Ir/Ir(111), single adatom at an A-type step with alternating Ir and Mg edge atoms; transition-state theory on PBEsol with r²SCAN+rVV10's prefactor (remark: the same calculation in r2SCAN+rVV10 missed its lab check on barriers; the adatom is metastable, as it's lower once it enters or rearranges the surface; the added element's arrangement is assumed; the prefactor is assumed, and may be tenfold off); push-out rate per path for descending the step at 25 °C: 9.3e+07 s⁻¹; push-out rate per path for descending the step at 100 °C: 7.3e+08 s⁻¹; push-out rate per path for descending the step at 250 °C: 7.7e+09 s⁻¹; push-out rate per path for descending the step at 400 °C: 2.8e+10 s⁻¹
Cu/Cu(111), single adatom at an A-type step with alternating Cu and Ni edge atoms; transition-state theory on RPBE with r²SCAN+rVV10's prefactor (remark: the same calculation in r2SCAN+rVV10 missed its lab check on barriers; the added element's arrangement is assumed; the prefactor is assumed, and may be tenfold off); push-out rate per path for descending the step at 25 °C: 59000 s⁻¹; push-out rate per path for descending the step at 100 °C: 1.9e+06 s⁻¹; push-out rate per path for descending the step at 250 °C: 1e+08 s⁻¹; push-out rate per path for descending the step at 400 °C: 9.1e+08 s⁻¹